First-principles data

At the r²SCAN+rVV10 level, NH4AmHP3O10 (P-1) shows a distance to the convex hull of 0.0 meV/atom, an E_coh of 4.93 eV per atom, a theoretical density of 4.01 g/cc and a formation energy per atom including spin-orbit coupling of -2.020 eV per atom.

According to r²SCAN+U, MgV2O10P2 (P21/c) has an unsigned quadrupole coupling constant (QCC) of V of 8.75 MHz, a highest ν_NQR(V) of 1.86 MHz, a Vzz(P) of -1.24 ×10²¹ V/m² and an electric field gradient asymmetry η at the phosphorus nucleus of 0.69.

According to DFT (r2SCAN), Zr2Ti5NbCo2 (P4/mbm) has a n(Zr 4d) per atom summed over filled states of 3.2, an occupied Zr 4d band center relative to the Fermi level of -1.46 eV, a n(Ti 3d) per atom summed over filled states of 2.9, an occupied Ti 3d band center relative to the Fermi level of -1.54 eV, a n(Nb 4d) per atom summed over filled states of 4.6 and an occupied Nb 4d band center relative to the Fermi level of -1.45 eV.

At the DFT (r2SCAN) level, the Zr-Rh-Pd compound Zr4RhPd3 (Pm) shows an average volume per atom of 19 Å³/atom.